Computed values

| Compound | Symmetry | Case | Functional | Remark | Result |
|---|---|---|---|---|---|
| rhombohedral palladium gold silicide (Pd2AuSi4) | R-3m | (10-11) surface, 10.0 Å slab | PBEsol | - | mean density of states in a window of roughly ±0.2 eV centred on EF 0.323 states/eV per atom |
| hexagonal magnesium iridium platinum silicide (Mg4IrPtSi2) | P-6m2 | - | HSE06 | - | mean density of states in a window of roughly ±0.2 eV centred on EF 0.125 states/eV per atom |
| (1 1 0)-oriented tetragonal intermetallic MgTiCuIn surface | P4mm | 6.4 Å slab | r2SCAN+rVV10 | - | mean density of states in a window of roughly ±0.2 eV centred on EF 0.915 states/eV per atom |
| Zr4NbC4 | I4/m | (001) surface, 4.7 Å film | r2SCAN+SOC | - | mean density of states in a window of roughly ±0.2 eV centred on EF 0.542 states/eV per atom |
| intermetallic Mg4Pt2Ga3 | - | film with its surfaces parallel to the (100) planes, ca. 14 Å thick, in the ordered crystal's own setting, outermost Mg sites occupied by In | HSE06 | - | mean density of states in a window of roughly ±0.2 eV centred on EF 0.222 states/eV per atom |
| monoclinic barium gallium tin antimonide (BaGaSnSb3) | P2_1/m | (0 1 0) surface, 6.7 Å slab | TASK | - | mean density of states in a window of roughly ±0.2 eV centred on EF 0.344 states/eV per atom |
| (0 0 1)-oriented orthorhombic intermetallic V2Ru surface | Cmcm | 8.4 Å slab | r2SCAN | - | mean density of states in a window of roughly ±0.2 eV centred on EF 1.018 states/eV per atom |
| gold tin arsenide (AuSnAs) | - | film with its surfaces parallel to the (11-20) planes, ca. 8 Å thick, in the ordered crystal's own setting, outermost Au sites occupied by Ag | r2SCAN | - | mean density of states in a window of roughly ±0.2 eV centred on EF 0.451 states/eV per atom |
| (0 0 1)-oriented orthorhombic intermetallic BaCa2Sn surface | Cmcm | 9.0 Å slab | PBEsol | - | mean density of states in a window of roughly ±0.2 eV centred on EF 1.270 states/eV per atom |
| BaAgSi | P63/mmc | - | HSE06 | - | mean density of states in a window of roughly ±0.2 eV centred on EF 0.606 states/eV per atom |
| (1 0 0)-oriented monoclinic intermetallic TiAgIn surface | C2/m | 14.3 Å slab | HSE06 | - | mean density of states in a window of roughly ±0.2 eV centred on EF 0.367 states/eV per atom; spin polarisation in the vicinity of the Fermi level 2.01 %; maximum site-projected spin moment 1.477 μB |
| (1 1 0)-oriented cubic intermetallic MgAgBi surface | F-43m | 7.0 Å slab | HSE06 | doubtful | mean density of states in a window of roughly ±0.2 eV centred on EF 0.120 states/eV per atom |
| (1 1 1)-oriented cubic intermetallic ZrCd3 surface | Pm-3m | 10.0 Å slab | PBEsol | doubtful | mean density of states in a window of roughly ±0.2 eV centred on EF 0.829 states/eV per atom |
| (11-20)-oriented hexagonal intermetallic InGa4Bi surface | P6/mmm | 7.1 Å slab | HSE06 | doubtful | mean density of states in a window of roughly ±0.2 eV centred on EF 0.350 states/eV per atom |
| hexagonal barium chromium nitride (Ba3CrN3) | P6_3/m | (0001) surface, 13.5 Å slab | r2SCAN+rVV10 | - | mean density of states in a window of roughly ±0.2 eV centred on EF 0.223 states/eV per atom |
| Co2GaGe | Fm-3m | (110) surface, 4.0 Å film | HSE06 | - | mean density of states in a window of roughly ±0.2 eV centred on EF 0.214 states/eV per atom; spin polarisation in the vicinity of the Fermi level 49.60 % |